Simulation summary

HSE06 hybrid DFT predicts that a N interstitial (N_i) in zinc blende BN (charge 0, spin 1/2, about D2 symmetry) has a net spin on all the B atoms of 0.09 electrons and a net spin on all the N atoms of 0.91 electrons.